Computed values

Calculations on Sc3Co6ZnIn2 (C2/m, no. 12) with HSE06 yield an average volume per atom of 14.1 Å3/atom.
With r2SCAN+SOC, we obtain for ZrTi2Si2 (P4/mbm, no. 127) a density of states within about 0.2 eV of the Fermi energy of 0.737 states/eV per atom.
Calculations on ordered Ta0.5Nb0.5Bi (Pmm2, no. 25) with r²SCAN (remark: without LO-TO splitting) yield a maximum zone-center phonon frequency (no LO-TO splitting) of 208 cm^-1.
With BLYP, we obtain for KBrF2 (P63/mmc, no. 194) a calculated E_gap of 2.15 eV.
Calculations on W3Si4 (I4/mmm) with PBEsol yield a lowest ω_opt(Γ) (< 0 if imaginary) of 127.9 cm^-1, a phonon contribution to the basal-plane electrical resistivity at room temperature of 19.77 uOhm cm, a phonon-limited resistivity along the c axis at room temperature of 16.81 uOhm cm, an electron-phonon coupling constant λ of 0.130 and a conduction-electron mean free path at room temperature of 20.05 nm.
Calculations on orthorhombic SiS2 with r2SCAN0 yield a calculated minimum vertical band gap of 5.219 eV.
Calculations on ordered Pt2Ge0.5Si0.5 (P4/mmm, no. 123) with r²SCAN yield a bulk modulus B of 209 GPa.
Calculations on ScAgSn (P63mc, no. 186) with BLYP (remark: doubtful: it includes the strain energy of another functional's geometry) yield a formation enthalpy of -0.34 eV per atom.
With LDA, we obtain for Sr2Pb4Te5S (C2/m, no. 12) an average volume per atom of 32.2 Å3/atom.
Calculations on NaRhS2 (R-3m, no. 166) with MS2 yield a calculated minimum vertical band gap of 1.644 eV.
With r²SCAN, we obtain for Lu3N2 (R-3m, no. 166) a formation enthalpy of -1.59 eV per atom.
Calculations on In2AlGaSe4 (I-42m, no. 121) with HSE06 (remark: without LO-TO splitting) yield a maximum zone-center phonon frequency (no LO-TO splitting) of 377 cm^-1.